{"formula": "Al2Si2O7", "sg": "C2/c", "xc": "PBE0", "cell volume per atom [Å3/atom]": 10.6}